Simulation summary

Within r²SCAN, the Zr-Fe-Pt compound Zr$_{4}$FePt (P4/mcc) is found to have a m(Zr) of -0.09 μ_B and a m(Fe) of 2.18 μ_B.

BaAg2Al (P63/mmc) was studied in r²SCAN, where its λ at the reflectance dip equals 410 nm and its dip reflectance equals 21 %.